Computed values

α2-Ti$_3$Al(10$\bar{1}$0) deposited on cubic CaO(100); r2SCAN+rVV10 with HSE06 band edges (remark: this method failed a lab check: a barrier's change between two metals on one substrate); n-type Schottky barrier height: 1.08 eV; p-type Schottky barrier height: 4.23 eV
F-43m InAs(110) on P-62m SrAs(10-10); r2SCAN+rVV10; W$_{sep}$: 0.961 J m-2; minimum interfacial distance: 2.52 Å; dipole potential step across the interface: 1.83 eV
tungsten nickel carbide W$_2$NiC$_3$ in R3m; DFT (r2SCAN); net spin moment: 0.00 μ_B/atom
lanthanum thorium oxide La$_2$Th$_2$O$_7$ in R$\bar{3}$m; DFT (r2SCAN); bulk modulus B: 150 GPa
intermetallic MoAl$_3$ in Immm; DFT (r2SCAN) (remark: the crystal is unstable); −ΔE for reaction with Mg(s): 0.01 eV per Mg atom
Li/Si(110) Schottky junction; DFT (r2SCAN); interfacial energy per unit area (γ$_{int}$): -0.495 J m-2
orthorhombic Zn$_2$SnO$_4$(100) [spinel (110)] with an orthorhombic TiSi(110) overlayer; r2SCAN+rVV10; minimum interfacial distance: 1.70 Å; dipole potential step across the interface: -0.771 eV
cubic CdS(110) with a cubic SrF$_2$(110) overlayer; r2SCAN+rVV10; W$_{sep}$: 0.727 J m-2; minimum interfacial distance: 2.30 Å; dipole potential step across the interface: -1.64 eV